{"compound": "iridium boride (Ir2B)", "space_group": "P6_3/mmc", "method": "r²SCAN", "ρ_0λ along c [10⁻¹⁶ Ω m²]": 8.361}
{"compound": "intermetallic Ba2SrCd2", "space_group": "P-3m1", "system": "on the lattice of Ba2SrIn2", "method": "r²SCAN", "ρ_0λ along c [10⁻¹⁶ Ω m²]": 18.56}
{"compound": "CaTaIr", "space_group": "P4/nmm", "system": "on the lattice of CaHfIr", "method": "r²SCAN", "ρ_0λ along c [10⁻¹⁶ Ω m²]": 72.21}
{"compound": "intermetallic Sr2Cu", "space_group": "I4/mmm", "method": "GGA-PBEsol", "ρ_0λ along c [10⁻¹⁶ Ω m²]": 15.10, "ν (Hill average)": 0.262, "longitudinal sound velocity v_l (polycrystalline) [km s⁻¹]": 3.068, "isotropic aggregate V_S [km s⁻¹]": 1.742, "elastic Debye temperature θ_D [K]": 179.5}
{"compound": "intermetallic Al2ScSn", "space_group": "P4/mmm", "method": "GGA-PBEsol", "ρ_0λ along c [10⁻¹⁶ Ω m²]": 7.895}
{"compound": "SrCu2GeSi", "space_group": "I4mm", "system": "on the lattice of SrAg2GeSi", "method": "r²SCAN", "ρ_0λ along c [10⁻¹⁶ Ω m²]": 11.37}
{"compound": "ordered TaMo0.5W0.5C", "space_group": "P3m1", "method": "r²SCAN", "ρ_0λ along c [10⁻¹⁶ Ω m²]": 11.48}
{"compound": "ZnLaRu2Ge2", "space_group": "P4mm", "system": "on the lattice of MgLaRu2Ge2", "method": "GGA-PBEsol", "ρ_0λ along c [10⁻¹⁶ Ω m²]": 30.74}
{"compound": "palladium nickel germanide (PdNiGe)", "space_group": "P4/nmm", "method": "GGA-PBEsol", "ρ_0λ along c [10⁻¹⁶ Ω m²]": 32.05}
{"compound": "YNi2Ge2", "space_group": "I4/mmm", "method": "r²SCAN", "ρ_0λ along c [10⁻¹⁶ Ω m²]": 9.783}
{"compound": "Au", "space_group": "R-3m", "method": "GGA-PBEsol", "ρ_0λ along c [10⁻¹⁶ Ω m²]": 8.989}
{"compound": "intermetallic CaCu2Zn3", "space_group": "P6/mmm", "method": "GGA-PBEsol", "ρ_0λ along c [10⁻¹⁶ Ω m²]": 7.475}
{"compound": "intermetallic Ru2AuAl3", "space_group": "P4/mmm", "system": "on the lattice of Ru2CuAl3", "method": "r²SCAN", "ρ_0λ along c [10⁻¹⁶ Ω m²]": 23.49}
{"compound": "CaAg2Ga3", "space_group": "P6/mmm", "system": "on the lattice of CaPd2Ga3", "method": "GGA-PBEsol", "ρ_0λ along c [10⁻¹⁶ Ω m²]": 13.41}
{"compound": "hafnium tantalum nitride (Hf2TaN2)", "space_group": "R-3m", "method": "r²SCAN", "ρ_0λ along c [10⁻¹⁶ Ω m²]": 7.609}
{"compound": "ordered Hf0.5Ti1.5Pd", "space_group": "P4mm", "method": "r²SCAN", "ρ_0λ along c [10⁻¹⁶ Ω m²]": 17.01}